Computed values

compound	symmetry	case	functional	remark	result
PbSbO2Cl	Cmcm	n-type conduction	r²SCAN+SOC	-	Seebeck coefficient S at room temperature and doping concentration 1e+18 cm⁻³ -365 μV/K; Seebeck coefficient S at room temperature and doping concentration 1e+19 cm⁻³ -178 μV/K; Seebeck coefficient S at room temperature and doping concentration 1e+20 cm⁻³ -53 μV/K
Ga4GeSb2Se	I-42m	n-type conduction	r²SCAN+SOC	The undoped crystal's own electrons and holes change the coefficient by 10 μV/K or more up to 10¹⁸ per cm³ at 600 K and up to 10¹⁹ at 900 K, and the second set's often at heavier doping and lower temperature too. Those values hang on the gap, and on giving electrons and holes the same relaxation time. r2SCAN usually makes a gap too narrow. HSE06 gives these bands a gap of 0.58 eV	Seebeck coefficient S at room temperature and doping concentration 1e+18 cm⁻³ -255 μV/K; Seebeck coefficient S at room temperature and doping concentration 1e+19 cm⁻³ -130 μV/K; Seebeck coefficient S at room temperature and doping concentration 1e+20 cm⁻³ -44 μV/K
Ga2SnTe	I-42d	electrons	HSE06+SOC	-	Seebeck coefficient S at room temperature and doping concentration 1e+18 cm⁻³ -118 μV/K; Seebeck coefficient S at room temperature and doping concentration 1e+19 cm⁻³ -94 μV/K; Seebeck coefficient S at room temperature and doping concentration 1e+20 cm⁻³ -83 μV/K
Pb2AuI7	P-1	hole transport	r²SCAN+SOC	The undoped crystal's own electrons and holes change the coefficient by 10 μV/K or more up to 10¹⁸ per cm³ at 600 K and up to 10¹⁹ at 900 K, and the second set's often at heavier doping and lower temperature too. Those values, of which some even have their sign reversed, hang on the gap, and on giving electrons and holes the same relaxation time. r2SCAN usually makes a gap too narrow. HSE06 gives these bands a gap of 1.29 eV	Seebeck coefficient S at room temperature and doping concentration 1e+18 cm⁻³ 625 μV/K; Seebeck coefficient S at room temperature and doping concentration 1e+19 cm⁻³ 428 μV/K; Seebeck coefficient S at room temperature and doping concentration 1e+20 cm⁻³ 239 μV/K; Seebeck coefficient S at room temperature and doping concentration 1e+21 cm⁻³ 96 μV/K
BaSrTi2O6	P4/mmm	n-type conduction	HSE06+SOC	-	Seebeck coefficient S at room temperature and doping concentration 1e+18 cm⁻³ -596 μV/K; Seebeck coefficient S at room temperature and doping concentration 1e+19 cm⁻³ -399 μV/K; Seebeck coefficient S at room temperature and doping concentration 1e+20 cm⁻³ -212 μV/K; Seebeck coefficient S at room temperature and doping concentration 1e+21 cm⁻³ -76 μV/K
MgZn3Se4	P-43m	hole transport	r²SCAN+SOC	-	Seebeck coefficient S at room temperature and doping concentration 1e+18 cm⁻³ 524 μV/K; Seebeck coefficient S at room temperature and doping concentration 1e+19 cm⁻³ 328 μV/K; Seebeck coefficient S at room temperature and doping concentration 1e+20 cm⁻³ 151 μV/K; Seebeck coefficient S at room temperature and doping concentration 1e+21 cm⁻³ 51 μV/K
GeS2	I-42d	n-type conduction	r²SCAN+SOC	-	Seebeck coefficient S at room temperature and doping concentration 1e+18 cm⁻³ -586 μV/K; Seebeck coefficient S at room temperature and doping concentration 1e+19 cm⁻³ -388 μV/K; Seebeck coefficient S at room temperature and doping concentration 1e+20 cm⁻³ -196 μV/K; Seebeck coefficient S at room temperature and doping concentration 1e+21 cm⁻³ -60 μV/K
Al(SO4)(OH)	C2/c	electrons	HSE06+SOC	-	Seebeck coefficient S at room temperature and doping concentration 1e+18 cm⁻³ -399 μV/K; Seebeck coefficient S at room temperature and doping concentration 1e+19 cm⁻³ -209 μV/K; Seebeck coefficient S at room temperature and doping concentration 1e+20 cm⁻³ -66 μV/K